DFT results

Crystal & Space group & System & Functional & Remark & Result \\
\hline
gas-phase reaction HfCl3(NEt2) → HfCl3(NHEt) + C2H4 & - & - & ωB97M-V//PBE0-D3(BJ) & not checked against measurements & Δ‡H at 298 K (one step) 324.3 kJ mol⁻¹; ΔG^‡ for one step at 298 K, 1 bar 324 kJ mol⁻¹; ΔG^‡ for one step at 500 K, 1 bar 324 kJ mol⁻¹; ΔG^‡ for one step at 700 K, 1 bar 324 kJ mol⁻¹ \\
the reaction Mo(NH2)(OH)* → Mo(NH2)* + OH* on Mo/N-terminated β-Mo2N(001) & - & - & harmonic transition-state theory on RPBE//rev-vdW-DF2 & the program warned about an electronic state & log10 of the forward rate constant in s⁻¹ at 200 °C -3.7; log10 of the forward rate constant in s⁻¹ at 300 °C -0.8; log10 of the forward rate constant in s⁻¹ at 400 °C 1.3; log10 of the reverse rate constant in s⁻¹ at 300 °C, per site at unit coverages 9.5 \\
clean NiAl(110) & - & O atom (bonded to Mo, and to Al of the surface) of intact adsorbed MoOCl4, adsorbate coverage of 1.08 per nm² & PBEsol ΔSCF on r²SCAN+rVV10 geometries & not checked against measurements; may be in another magnetic state; at best metastable, as a reacted form is lower & ΔEB(O 1s) relative to Mo-bonded O in MoOCl4 gas with the surface's pre-adsorption work function added -4.21 eV \\
aqueous [CeCl(OH)(H2O)6]²⁺ & - & dodecahedral, singlet & B3LYP-D4/C-PCM with no outer waters & - & bond distance between Ce and Cl 2.656 Å; Ce–O(hydroxide) bond distance 2.052 Å; shortest Ce–Ow bond distance 2.497 Å; maximum Ce–O(water) bond length 2.556 Å \\
isolated neutral Li–Ag atom pair & - & lowest electronic state found, interaction energy divided by the bare nuclear Coulomb repulsion & scalar-relativistic r²SCAN & not checked against measurements & V(r)/[Z₁Z₂e²/(4πε₀r)] at a separation of 0.35 Å 0.144; V(r)/[Z₁Z₂e²/(4πε₀r)] at a separation of 0.4 Å 0.115; V(r)/[Z₁Z₂e²/(4πε₀r)] at a separation of 0.45 Å 0.0932; V(r)/[Z₁Z₂e²/(4πε₀r)] at a separation of 0.5 Å 0.0763; V(r)/[Z₁Z₂e²/(4πε₀r)] at a separation of 0.6 Å 0.0532; V(r)/[Z₁Z₂e²/(4πε₀r)] at a separation of 0.7 Å 0.0380 \\
the gas-phase reaction Ga(NEtMe)3 + HF → GaF(NEtMe)2 + HNEtMe & - & - & transition-state theory on CCSD(T)//PBE0-D3(BJ) & not checked against measurements; the reactants first form a complex; the barrier from the reactants' complex may be much higher & log10 of the pseudo-first-order rate constant in s⁻¹ at 100 Pa of co-reactant and 200 °C 6.7; log10 of the pseudo-first-order rate constant in s⁻¹ at 100 Pa of co-reactant and 300 °C 5.9; log10 of the pseudo-first-order rate constant in s⁻¹ at 100 Pa of co-reactant and 400 °C 5.3 \\
silicon & - & substitutional Sr (SrSi) & HSE06 hybrid DFT & - & dNN(Sr–Si) at q = +1 2.81 Å; displacement of Sr from the lattice site in charge state +1 1.17 Å; dNN(Sr–Si) at q = 0 2.82 Å; displacement of Sr from the lattice site in charge state 0 1.19 Å; dNN(Sr–Si) at q = -1 2.94 Å; displacement of Sr from the lattice site in charge state -1 1.19 Å \\
thermal ALD cycle Mo(C6H6)2 / purge / N2H4 / purge for Mo on Mo(321) & - & doses: 10 Pa for 2 s then 100 Pa for 10 s, with 5 s purges & a mean-field microkinetic model on optB88-vdW//rev-vdW-DF2 (worse than guessing on published processes) & this model missed its lab check; every site acts as a step edge in the model; the precursor already loosens a ligand as it lands; the model has no sink for the precursor's carbon, so any that stays limits growth; saturation is unsure, as dense layers rebuild the surface; no growth of Mo, with solid MoN favoured; that may be false, as this functional puts deposition too far uphill & net Mo deposition per ALD cycle at 100 °C 0.00 atoms/nm² \\
hydrolysis of the Si-H bond of Si(GeH3)2F-H (SiGe cluster model) in water & - & 3 additional explicit water molecules, pure water, associative mechanism & ωB97M-V/SMD//B3LYP-D4 & this method missed its lab check & activation free energy at 25 °C (largest rise from the reactants or any earlier minimum) 79.6 kJ mol⁻¹; log10 k (Eyring, per bond, k in s⁻¹, 25 °C, pure water) -1.1 \\
fluorine substituting for oxygen in amorphous indium zinc oxide with In:Zn = 1:1 & - & at an O site with original bond lengths of 1.87 and 1.95 Å (Zn–O) and 2.03 Å (In–O), EF at the CBM, relative to ½F2 and ½O2 & DD-PBE0 & a learned potential made the glass; not checked against measurements; one site in one model & formation energy in charge state +1 -1.02 eV; formation energy in charge state -1 -0.70 eV \\
dissociation of NH2* into NH* and H* on N-terminated ε-TaN(10-11) & - & - & rev-vdW-DF2 & not checked against measurements & reaction energy at infinite separation of the adsorbed species -0.64 eV \\
a-InGaZnO4 (cooling rate 3 K/ps) & - & O atom (bonded to 1 Ga and 2 Zn; 3.16 Å from the defect) at interstitial H (charge +1; as a hydroxyl; nearest metals Zn at 2.4 Å, Zn at 2.4 Å, In at 2.6 Å, Zn at 2.7 Å and In at 2.9 Å) & r2SCAN meta-GGA & not checked against measurements; a learned potential made the glass; without the cell's charged background, about 0.2 eV higher per unit of positive charge; with the core hole its sign may differ & O 1s binding energy shift without final-state effects, relative to the O average in the defect-free film -0.69 eV; initial-state O 1s core-level binding energy shift relative to the same atom in the defect-free structure 0.04 eV \\
NaCl-type Ga0.75Sc0.25N with Gd substituting 8.33% of the cations & - & fully relaxed, single Ga32Sc12Gd4N48 SQS & r²SCAN+rVV10 & the same calculation in HSE06 missed its lab check; 4f levels left out & calculated band gap (counting any defect levels) 1.90 eV \\
bare Ru(0001) slab & - & O atom (bonded to C, and to 3 Ru of the surface) of intact adsorbed acetone, adsorbate coverage of 0.99 per nm² & r²SCAN on r²SCAN+rVV10 geometries & - & O Bader charge (ground state) -1.04 e; Bader charge of O with the core hole (hole charge included) -0.71 e; increase in the adsorbate's Bader electron population with the core hole (an overestimate of the charge transfer) 0.75 \\
polar orthorhombic (Pca21) ZrO2 with Si on 6.25% of the cation sites & - & Zr30Si2O64 SQS (one configuration), (111) film, in-plane strain -1% biaxial, single domain, long axis labelled 1, polarization axis labelled 3 with its sense taken from the fluorite parent & DFT-LDA & not checked against measurements & clamped-film piezoelectric coefficient d33,f along the film normal -3.13 pm/V \\
W(110) (clean surface) & - & (cyclopentadienyl)tris(dimethylamido)hafnium adsorbed on a full inhibitor layer of benzenethiol (bound by PhSH → C6H5* + S* + ½ H2; 2.0 per nm²), less one molecule per cell,, A = 1.48 nm², P = 10 Pa & transition-state theory on r²SCAN+rVV10 & not checked against measurements; with estimated vibrations & log10 of the equilibrium site occupancy (fraction of sites) by the intact molecule at 250 °C, neglecting reactions -2.0 \\
Si3Ge (P-4m2) with a substitutional Bi concentration of 7.5×10²⁰/cm³ (6.25% of Ge lattice sites) & - & ordered alloy, neutral dopants in a periodic supercell, undoped r2SCAN lattice parameters & r2SCAN meta-GGA & the same calculation in HSE06 missed its lab check & SOC-induced change in the optical effective mass (undoped host, rigid-band approximation, same electron concentration) 0.0 % \\
amorphous InGaZnO_x (In/Ga/Zn molar ratio 5/1/6) & - & O atom (bonded to 4 In at 2.07 to 2.28 Å), quenched structure 2, no defects & r2SCAN meta-GGA & such values missed their lab check; a learned potential made the glass; the sign means little, as η is near 1 & ¹⁷O quadrupolar coupling constant C_Q 1.99 MHz; EFG asymmetry parameter η 0.93 \\
Ti(CH2)(CH3)Cp2 adsorbed on Si-terminated TiSi(210) (axes b < c < a) & - & - & optB88-vdW//rev-vdW-DF2 & the same calculation in rev-vdW-DF2 missed its lab check & formation energy w.r.t. Ti(s) + CH4(g) + H2(g) 10.00 eV \\
rutile TiO2 with 1 Bi for Ti and 1 interstitial H in 8 formula units & - & lowest arrangement found, stress-free, space group P1 & r²SCAN+rVV10 & not checked against measurements & O-projected weight of the valence band edge 0.60; Bi-projected weight of the valence band edge 0.25; Ti-projected weight of the valence band edge 0.14; Ti weight at the conduction band minimum (CBM) 0.95; O weight at the conduction band minimum (CBM) 0.05 \\
reaction Co(acac)2(g) + 3 SiH2Cl2(g) → CoSi2(s) + CH3CHCHC(CH3)O(g) + CH3CCH(g) + SiCl2(g) + HCHO(g) + CO(g) + 4 HCl(g) + H2O(g) & - & acac: acetylacetonate & RPBE//rev-vdW-DF2 & this method missed its lab check, putting depositions too far uphill & electronic energy of reaction 5.90 eV; ΔG at 200 °C with each gas at 1 bar 1.23 eV; ΔG at 300 °C with each gas at 1 bar 0.33 eV; ΔG at 400 °C with each gas at 1 bar -0.57 eV \\
gas-phase reaction Al(CH3)Cl2 → AlCl2 + CH3 & - & - & a collision-limit estimate on r²SCAN-D4//PBE0-D3(BJ) with Lindemann falloff & not checked against measurements & lg(k_upper / s⁻¹) at 300 °C, 100 Pa of N2 -12.1 \\
α-quartz SiO2(0001) with a surface concentration of geminal silanols of 9.7 × 10¹⁴ cm⁻² & - & ordered monolayer of the silanetriol C12H25F3O3Si (O-H* + R-Si(OH)3 → O-Si(OH)2R* + H2O, R = 12,12,12-trifluorododecyl), 4.87 molecules per square nanometre, with 1 in the computational cell & rev-vdW-DF2 & this kind of calculation missed its lab check; the silanes aren't cross-linked; includes a rearrangement of the surface & monolayer height, measured from the uncoated surface's highest atom to the molecules' highest atom with H omitted 16.2 Å \\
B-tantalum(V) oxide & C2/c & Rh on the Ta site (RhTa) & r²SCAN with HSE06 band edges & - & lower end of the stable charge-state range -3 e \\
the gas-phase reaction Mn(MeCp)(CO)3 + HF → MnF(CO)3 + MeCpH & - & - & CCSD(T)//PBE0-D3(BJ) & not checked against measurements; the saddle lies below the separated products; the barrier from the reactants' complex may be much higher & one-step enthalpic barrier at 298 K, measured from the isolated reactants 185.4 kJ mol⁻¹ \\
splitting of OCCHCO* into co-products CHCO* and CO* on the (0001) face of cobalt & - & - & r²SCAN+rVV10//rev-vdW-DF2 & the same calculation in rev-vdW-DF2 missed its lab check & activation energy from the adsorbed reactant 0.51 eV \\
CH2F2 adsorbed on bare monoclinic ZrO2(-111) & - & coverage 0.75 per nm², intact & RPBE-D3//r²SCAN+rVV10 & not checked against measurements & adsorption energy (negative if bound) -0.44 eV \\
gaseous SbCl2(OEt) & - & name: dichloro(ethoxo)antimony & ωB97M-V//ωB97X-D3(BJ) & not checked against measurements; the ion is at best metastable & adiabatic IP 9.65 eV \\
reaction SiCl3N(CH3)2* → N(CH3)2* + SiCl3* on Ru/Si-terminated CsCl-type RuSi(110) & - & - & RPBE//rev-vdW-DF2 & only an estimate, as no saddle converged & transition-state energy referenced to the vapour-phase reactant 2.28 eV \\
bixbyite indium sesquioxide & - & Ge–N defect pair (GeIn–NO), charge +1, spin 1/2, on the In site with 6 O at a mean 2.18 Å, about C1 symmetry, nucleus: N with 1 Ge at 1.96 Å and 3 In at 2.21 to 2.50 Å, part of the defect and with the most spin & r²SCAN on HSE06 geometries & this charge is never the stable one; in a test radical the isotropic part was over 25% off the all-electron value & isotropic part of the nitrogen-14 hyperfine tensor 51.5 MHz; axial part b of the ¹⁴N hyperfine interaction (A∥ = a_iso + 2b) 36.7 MHz \\
Ni3Sn-type LaAl3 & P63/mmc & r2SCAN structure & r²SCAN + SOC & - & mean Fermi velocity vF 5.99 ×10⁵ m/s \\
W at the Σ9 (221)[1-10] symmetric tilt grain boundary in fcc Cu & - & substituting for Cu, 2.61 solute atoms per nm² & r²SCAN + Landauer transport & this method missed its lab check on pure metals' clean boundaries; may not be converged & impurity-induced excess boundary resistance (resistance × area) 1.04 fΩ m²; resistance-area product 1.29 fΩ m²; average reflection probability R 59.5 %; ballistic Landauer conductance per unit area 0.4620 ×10¹⁵ S/m² \\